Calculated properties

GGA-PBE gives Fe₅Co₄Pt in P4/mmm, tetragonal (remark: doubtful: it includes the strain energy of another functional's geometry) a formation energy of -0.1 eV/atom.
GGA-PBE gives Ca₂CrWO₈ in I4̄m2, tetragonal a formation energy of -2.5 eV/atom.
GGA-PBE predicts that MgHg₂S₂Se in P3m1, trigonal (remark: doubtful) has a formation energy of -0.5 eV/atom.
revTPSS gives RhCuAg₂ in Cmmm, orthorhombic (remark: doubtful: it includes the strain energy of another functional's geometry) a formation energy of 0.2 eV/atom.
r²SCAN gives Sn₂Si₂GeC₃ in R3m, rhombohedral (remark: doubtful: it includes the strain energy of another functional's geometry) a formation energy of 0.4 eV/atom.
GGA-PBE predicts that BaZrO₃ (barium zirconate) in Imma, orthorhombic has a formation energy of -3.3 eV/atom. When BaZrO3 (Pm-3m) is measured, the formation enthalpy is -1779.5 kJ/mol (298 K).
r2SCAN+D3(BJ) predicts that a freestanding sheet of Hg₃AsSe₃SI in P6₃mc, hexagonal (1 ML) has a formation energy of -0.2 eV/atom.
MACE-MPA-0+D3(BJ) (machine-learned potential) predicts that Y₂Sc₂InN₅ in I4mm, tetragonal has a formation energy of -1.5 eV/atom.